DFT results

| compound | space group | case | functional | remark | result |
|---|---|---|---|---|---|
| beta-Si3N4 | P6_3/m, hexagonal | C–C defect pair (CN–CN), ground-state structure at each charge state q | DFT-r2SCAN | the pair may not be bound; not checked against measurements | charge-state -2 relaxation volume, Fermi level pinned to the valence band edge 7.8 Å³; relaxation volume (charge state -2, electron reservoir at the CBM) 3.1 Å³; slope of defect formation energy vs. (001) biaxial tensile strain, charge state -2, Fermi level at VBM -132 meV/%; rate of change of the formation energy with uniaxial-stress tensile strain along [100], q = -2, Fermi energy at the valence band edge, lowest value over orientations -104 meV/%; max ∂E_form/∂ε for [100] uniaxial stress, tension positive, maximum taken over orientations, charge state q = -2, εF = VBM 80 meV/% |
| adsorbate-free Ag(111) surface | - | ordered monolayer of the carboxylic acid C12H24O3 (R-COOH → RCOO* + ½ H2, R = 11-hydroxyundecyl), 5.56 molecules per square nanometre, with 2 in the computational cell | r2SCAN+rVV10 on rev-vdW-DF2 geometries | this kind of calculation missed its lab check; such changes were mostly too negative | change in work function after coating (Δφ) 0.49 eV |
| hexagonal Ti3SiC2 | P6_3/mmc, hexagonal | vacancy-mediated migration of Cd, occupying the Si lattice site, associated with a missing Si atom | RPBE on r2SCAN geometries | the same calculation in r2SCAN missed its lab check; diffusion in real samples may be far faster | Ea for diffusion, equilibrium cv, vs. bulk Si 2.74 eV |
| the reaction HCOOH* → HCO* + OH* on Mo(110) precovered with 1.7 C6H6 per nm² | - | 1.75 nm² cell | harmonic transition-state theory on optB88-vdW//rev-vdW-DF2 | the same calculation in rev-vdW-DF2 missed its lab check on clean surfaces' barriers | log10 of the forward rate coefficient in s⁻¹ at 200 °C 12.5; log10 of the forward rate coefficient in s⁻¹ at 300 °C 12.7; log10 of the forward rate coefficient in s⁻¹ at 400 °C 12.8; log10 of the reverse rate constant in s⁻¹ at 300 °C, per site at unit coverages -0.5 |
| a-SiC:H with 42 at.% H (modeled as Si40C44H60) | - | reaction Si-H + CH3OH → Si-OCH3 + H2 of one molecule with one Si-H bond, at one 1.5 Å bond picked for a low transition state and for a low product, with the attacked Si bonded to 1 H and 3 C, and the leaving H to 1 Si | PBE0-D3(BJ) on r2SCAN+rVV10 geometries | the glass is a bond-switching model | calculated band gap at Γ of the host cell before the molecule is added 4.32 eV; calculated Eg(Γ) of the cell in the reactant complex 4.34 eV; calculated Eg (Γ point, TS) 4.31 eV; calculated HOMO–LUMO gap of the product cell at Γ 4.34 eV |
| bulk AlAs (F-43m) in which 3.12% of the arsenic sites are occupied by silicon (impurity density 6.8×10²⁰ cm⁻³) | - | ordered neutral dopants, r2SCAN lattice parameters of the pristine host, site symmetry -43m | DFT-r2SCAN | not checked against measurements | mean bond distance between the silicon atom and its first neighbours 2.425 Å; distance of Si from the ideal lattice position 0.00 Å; mean nearest-neighbour distance at the substitution site in the pristine host 2.459 Å |
| polar Pca2₁ Hf0.75Zr0.25O2 containing La on 12.5% of cation sites together with compensating O-site vacancies on 3.12% of O sites | - | stress-free, one SQS (Hf21Zr7La4O62), homogeneous switching, polar layers become spacers and spacers become polar | r2SCAN+rVV10 | this method missed its lab check; real films switch at far lower fields | intrinsic Ec from the steepest slope of the path (forward) 17.3 MV/cm; intrinsic Ec from the steepest slope of the path (backward) 4.5 MV/cm |
| 4H-SiC | P63mc | Ti on Si's site next to interstitial F, 4H polytype, charge +1, on the Si site with 4 C at 1.88 to 1.89 Å, atom: Ti with 1 F at 1.86 Å, 4 C at 1.99 to 2.11 Å and 3 Si at 2.55 Å, part of the defect | r2SCAN ΔSCF | such values missed their lab check, which had only other elements | Ti 2p core-level shift with respect to Ti_Si in the 0 charge state 0.25 eV; Ti 2p BE shift due to initial-state effects, relative to the Ti-on-Si defect at q = 0 0.25 eV; final-state contribution to the Ti 2p core-level shift relative to Ti on the Si site in charge state 0 0.00 eV |
| magnesium-doped tetragonal Hf0.25Zr0.75O2 (space group P42/nmc) with Mg on 6.25% of its cation sites and compensating vacancies on 3.12% of its O sites | - | fully relaxed Zr23Hf7Mg2O62 supercell, one special quasi-random structure | DFT (LDA) | not checked against measurements | calculated energy band gap (counting any defect levels) 4.06 eV |
| hexagonal TaB2 | P6/mmm, hexagonal | vacancy-mediated migration of Ga, occupying the Ta lattice site, associated with a missing Ta atom | RPBE on r2SCAN geometries | not checked against measurements | Eb(solute–vacancy), with Eb > 0 for attraction 0.21 eV |
| bixbyite Y2O3 | - | Al–O defect pair (Al_Y–O_i), charge +2, C1 symmetry, local vibrational mode: the 3rd highest of 3 | DFT-r2SCAN | its lab check passed, but had no case like this; may lie within the host's longitudinal optical band | harmonic vibrational frequency 640 cm-1; ω_harm (¹⁶O→¹⁸O at defect O) 633 cm-1 |
| orthorhombic PtSi | Pnma, orthorhombic | MnP-type phase, cell edges b < a < c, stretched along [001] with zero transverse and shear stresses | DFT-PBEsol | not checked against measurements; in r2SCAN the structure is unstable, or nearly so, even before it's strained; earlier instabilities weren't tested | engineering tensile strain at peak stress 13.8 % |
| Ta-site Pd in amorphous Ru37Ta37N26 | - | site average | RPBE on r2SCAN geometries | not checked against measurements; a learned potential made the glass; some hops differ from the host atom's; only 1 site gave a value; sites were chosen for an easy hop of the host's atom | defect-pair binding energy with a neighbouring V_Ta (positive: attractive, negative: repulsive) -0.34 eV; vacancy-mechanism activation energy referenced to Ta self-diffusion, ΔEm − Eb with Eb positive for attraction -0.39 eV |
| m-ZrO2 | - | Zr interstitial (Zr_i), total magnetic moment 0 μB for q = +4 and 1 μB for q = +3 | HSE06 + one-dimensional multiphonon theory | an unsure charge correction; from an extrapolated curve; other routes probably dominate; such values missed their lab check badly, and real capture can be far faster | electron trapping cross-section at 300 K, direct multiphonon mechanism, trap charge +4 before capture 2.8e-20 cm²; electron trapping cross-section at 150 K, direct multiphonon mechanism, trap charge +4 before capture 1.4e-20 cm²; electron trapping cross-section at 450 K, direct multiphonon mechanism, trap charge +4 before capture 1e-19 cm²; direct multiphonon electron capture coefficient at 300 K for the defect in charge state +4 1.9e-13 cm³/s; thermal activation energy of σn near 300 K, electron capture at q = +4 0.06 eV |
| tetragonal SrTiO3(001) in a reconstructed, hydroxylated SrO-terminated form with OH shared between two Sr and lattice OH, after Br substitution of 5.0 OH nm⁻² | - | removal of one surface atom as SrBr2(g), 1.21 nm² supercell | r2SCAN+rVV10 | not checked against measurements; a rebuilt layer, which a real surface needn't reach; an upper bound | removal energy at the easiest site found, with any ligands taken from the surface 3.90 eV |
| the gas-phase ligand exchange SiCl2(CH3)2 + Al(CH3)3 → SiCl(CH3)3 + Al(CH3)2Cl | - | - | PBE0-D3(BJ)//ωB97X-D3(BJ) | not checked against measurements | ΔHr(T = 298 K) -74.2 kJ mol⁻¹ |